First-principles data

Calculations on Bi12TiO20 (I23) with G₀W₀@r²SCAN (with r²SCAN's spin-orbit coupling added) yield a theoretical Eg^dir (G0W0+SOC) of 3.74 eV and a theoretical energy of the minimum direct gap above Eg in G₀W₀ with SO coupling of 0.32 eV.
With G₀W₀@r²SCAN (with r²SCAN's spin-orbit coupling added), we obtain for Ba2HfSnO6 (Fm-3m, no. 225) a theoretical Eg^dir (G0W0+SOC) of 6.35 eV and a theoretical energy of the minimum direct gap above Eg in G₀W₀ with SO coupling of 0.00 eV.
Calculations on Al2Te3 (C2/m, no. 12) with G₀W₀@r²SCAN (with r²SCAN's spin-orbit coupling added) yield a theoretical Eg^dir (G0W0+SOC) of 2.45 eV and a theoretical energy of the minimum direct gap above Eg in G₀W₀ with SO coupling of 0.07 eV.
With G₀W₀@r²SCAN (with r²SCAN's spin-orbit coupling added), we obtain for KBiS2 (Fd-3m, no. 227) a theoretical Eg^dir (G0W0+SOC) of 2.08 eV and a theoretical energy of the minimum direct gap above Eg in G₀W₀ with SO coupling of 0.22 eV.
With G₀W₀@r²SCAN (with r²SCAN's spin-orbit coupling added), we obtain for Li4BiInO6 (P2/c, no. 13) a theoretical Eg^dir (G0W0+SOC) of 2.72 eV and a theoretical energy of the minimum direct gap above Eg in G₀W₀ with SO coupling of 0.00 eV.
With G₀W₀@r²SCAN (with r²SCAN's spin-orbit coupling added), we obtain for ordered In0.5Ga0.5N (I-42d, no. 122) a theoretical Eg^dir (G0W0+SOC) of 1.49 eV and a theoretical energy of the minimum direct gap above Eg in G₀W₀ with SO coupling of 0.00 eV.
With G₀W₀@r²SCAN (with r²SCAN's spin-orbit coupling added), we obtain for CoSbSe (Pbca, no. 61) a theoretical Eg^dir (G0W0+SOC) of 0.87 eV and a theoretical energy of the minimum direct gap above Eg in G₀W₀ with SO coupling of 0.09 eV.
Calculations on PbBeF4 (Pnma, no. 62) with G₀W₀@r²SCAN (with r²SCAN's spin-orbit coupling added) yield a theoretical Eg^dir (G0W0+SOC) of 8.21 eV and a theoretical energy of the minimum direct gap above Eg in G₀W₀ with SO coupling of 0.18 eV.